{"formula": "amorphous InGaZnO4 of low density (4.75 g/cm³)", "case": "Ga atom (neighbours O at 1.81, 1.83 and 1.94 Å; H at 1.58 Å; nearest metal Zn at 3.06 Å; 1.58 Å from the defect) at an O vacancy holding one H (charge -1; as H on metal; the missing O was bonded to 1 In, 1 Ga and 1 Zn; nearest metals Zn at 1.6 Å, Ga at 2.0 Å, In at 2.5 Å, Ga at 3.2 Å and Zn at 3.7 Å)", "xc": "LAK on r2SCAN geometries", "remark": "such values missed their lab check; a learned potential made the glass; metals trap two of the electrons, and in HSE06 such forms are almost never as stable as charge +1", "quadrupole coupling C_Q of ⁷¹Ga [MHz]": 22.5, "field-gradient asymmetry η": 0.55}